Simulation summary

RbLuSe$_{2}$ (space group No. 194) | r2SCAN+rVV10 | VBM-referenced center of mass of the occupied Se 4p partial DOS -1.71 eV
SrGa$_{2}$As$_{2}$ (space group No. 194) | r2SCAN | VBM-referenced center of mass of the occupied As 4p partial DOS -3.35 eV
KCuPu$_{2}$Te$_{4}$ (space group No. 63) | r2SCAN+rVV10 | VBM-referenced center of mass of the occupied Pu 5f partial DOS -0.97 eV | Te 5s orbital occupancy per atom 1.6 | VBM-referenced center of mass of the occupied Te 5s partial DOS -10.89 eV | Te 5p orbital occupancy per atom 4.5 | VBM-referenced center of mass of the occupied Te 5p partial DOS -2.48 eV
Cs$_{2}$Na$_{2}$NpTe$_{4}$ (space group No. 12) | r2SCAN+rVV10 | VBM-referenced center of mass of the occupied Te 5s partial DOS -9.63 eV | Te 5p orbital occupancy per atom 4.8 | VBM-referenced center of mass of the occupied Te 5p partial DOS -1.05 eV
Cs$_{5}$GaBr$_{6}$ (space group No. 12) | r2SCAN+rVV10 | VBM-referenced center of mass of the occupied Br 4p partial DOS -1.16 eV
Cu4Sn7S16 (space group R3m) | r2SCAN | VBM-referenced center of mass of the occupied S 3p partial DOS -3.76 eV
RbCuPS4 (space group I4/mcm) | r2SCAN+rVV10 | VBM-referenced center of mass of the occupied S 3p partial DOS -3.18 eV
Cs$_{3}$La$_{2}$BiTe$_{6}$ (space group No. 12) | r2SCAN+rVV10 | VBM-referenced center of mass of the occupied Bi 6s partial DOS -10.16 eV | Bi 6p orbital occupancy per atom 2.4 | Te 5s orbital occupancy per atom 1.8 | VBM-referenced center of mass of the occupied Te 5s partial DOS -9.57 eV | Te 5p orbital occupancy per atom 4.8 | VBM-referenced center of mass of the occupied Te 5p partial DOS -1.02 eV